a-InGaZnO4, O atom (of a hydroxyl; neighbours Ga at 2.02 Å (which has 5 O), Zn at 2.02 Å (5 O), Ga at 2.08 Å (5 O); H at 0.970 Å; 0.97 Å from the defect) at interstitial H (charge +1; as a hydroxyl; nearest metals Ga at 2.4 Å, Ga at 2.7 Å, Zn at 2.7 Å, Ga at 2.8 Å and Ga at 3.2 Å), smeared by 1 eV, energy axis anchored to the peak position measured for ZnO / r2SCAN with half a core hole (remark: not checked against measurements; a learned potential made the glass; includes a lasting rearrangement of the glass) / peak cross-section of the O K-edge absorption (1st of 3 peaks) 1.24 Mb / peak cross-section of the O K-edge absorption (2nd of 3 peaks) 1.23 Mb / peak cross-section of the O K-edge absorption (3rd of 3 peaks) 0.99 Mb